First-principles data

Compound; Symmetry; System; Functional; Remark; Result
Cl-precovered Mo(321) (7.2 Cl per nm²) with adsorbed CH3O; -; lateral cell area: 1.11 nm²; rev-vdW-DF2; -; "smallest bond length between O of the adsorbate and Mo of the surface 2.04 Å; r(C–H) within the adsorbate 1.10 Å; r(C–O) within the adsorbate 1.43 Å"
cubic Sc2O3; Ia-3, #206; vacancy–nitrogen complex (VO–NO), global-minimum configuration found for each charge state; HSE06 hybrid DFT; "the supercell may bias an open shell's anisotropy; not checked against measurements"; "algebraically smallest eigenvalue of Pij, the elastic dipole tensor, in the 0 charge state (positive if the crystal expands) 1.8 eV; P2 (q = 0), elastic dipole tensor eigenvalue with P1 ≤ P2 ≤ P3 (positive for expansion) 2.8 eV; largest eigenvalue of the defect force-dipole tensor at charge 0 (positive when the defect expands the lattice) 4.8 eV"
α-quartz SiO2; P3_221, #154; hafnium–arsenic complex (HfSi–AsSi), charge 0, spin 1/2, about C1 symmetry, nucleus: Hf with 5 O at 1.91 to 2.84 Å, part of the defect, 3.24 Å from the atom with the most spin; HSE06 hybrid DFT; "this charge is never the stable one; the isotropic part lacks core polarization"; "isotropic hyperfine coupling constant of ¹⁷⁷Hf 1.00 MHz; ¹⁷⁷Hf dipolar HFC A_dip (A∥ = A_iso + 2A_dip) 0.20 MHz"
bare WC(0001), ending in W; -; ordered monolayer of the amine C18H39N (R-NH2 → RNH2*, R = octadecyl), areal density 3.9 nm⁻², 2-molecule supercell; BEEF-vdW on rev-vdW-DF2 geometries; not checked against measurements; "average reaction energy per adsorbate (uncoated surface and gas as reference, negative = favourable) -1.86 eV; substrate work function before coating 5.11 eV"
β-Si3N4; -; silicon–magnesium complex (SiN–MgSi), 3-coordinate N site, mean N–Si bond length 1.74 Å, spin-only moments 1 μB (charge +2) and 0 μB (charge +1), charge +1 in a higher-lying local minimum; HISS; "it has rearranged away from the named sites; a lower electronic state was found; other motions may carry the capture; such barriers missed their lab check, and real ones can be far lower"; electron capture barrier from Marcus theory (initial charge state +2) 0.96 eV
zinc-blende GeSi; F-43m; Fe on Si's site, ordered model, charge -2, 4 unpaired electrons, no free-carrier scattering, 1e20 defects/cm³; PBEsol (partly with r2SCAN force constants) + T-matrix and Boltzmann transport; "the same calculation in r2SCAN missed its lab check on dopants that give free carriers; leaves out scattering by the defect's spin or reorientation; the real, disordered material conducts heat much less well; sensitive to a small gap between the defect's levels"; "kL (T = 300 K, boundary scattering length 20 nm) 6.81 W/(m K); kL (T = 300 K, boundary scattering length 100 nm) 13.0 W/(m K); kL (T = 300 K, boundary scattering length 1000 nm) 21.8 W/(m K)"
gas-phase dissociation TaCl3(OiPr)2⁻ → TaCl2(OiPr)2⁻ + Cl; -; -; ωB97M-V//ωB97X-D3(BJ); not checked against measurements; dissociation energy at 0 K 4.49 eV
rearranged form of fluorinated wurtzite ZnO(10-10), with F, after replacing 2.2 O per nm² by 2 F each; -; reaction O(surface) + 2 HF(g) → 2 F(surface) + H2O(g), 1.34 nm² cell; RPBE//r2SCAN+rVV10; "not checked against measurements; a rebuilt layer, which a real surface needn't reach"; mean ΔE_rxn from zero up to this coverage -0.08 eV
a shorted capacitor of wurtzite Al0.67Sc0.33N (0001) between Pt(111) electrodes; -; 8 cation planes thick, ordered alloy with zigzag chains of the rarer cation, fcc Pt strained to fit the film, single domain, with 1/3 F added for each outermost cation at its top interface, polarized toward the top interface, at the interface that the polarization points away from; r2SCAN+rVV10; not checked against measurements; "N(film)–Pt(electrode) contacts per unit interface area 10.9 per nm²; length of the shortest contact between nitrogen in the film and platinum in the electrode 2.09 Å; average N–Pt contact length (N in the film, Pt in the electrode) 2.13 Å; Sc(film)–Pt(electrode) contacts per unit interface area 14.5 per nm²; length of the shortest contact between scandium in the film and platinum in the electrode 2.64 Å; average Sc–Pt contact length (Sc in the film, Pt in the electrode) 3.30 Å"
TiSi2; Cmcm; K on Ti's site; RPBE on r2SCAN geometries; not checked against measurements; heat of solution of potassium (references: bulk K and bulk Ti) 6.10 eV
COOH adsorbed on Ir(111) precovered with 7.8 CO per nm²; -; 1.03 nm² cell; r2SCAN+rVV10//rev-vdW-DF2; "the same calculation in rev-vdW-DF2 missed its lab check on clean surfaces; the layer rearranges into a higher form than its reference, and a lower one may exist"; "formation energy taking H2O(g), CH4(g) and H2(g) as reference states 1.51 eV; adsorption energy relative to that on the clean surface (positive = destabilized) 0.46 eV"
ZnEt2 adsorbed on bare zinc-blende ZnS(110); -; molecular adsorbate, areal density 0.82 nm⁻²; RPBE-D3//r2SCAN+rVV10; the same calculation in r2SCAN+rVV10 missed its lab check; adsorption energy (negative if bound) -0.81 eV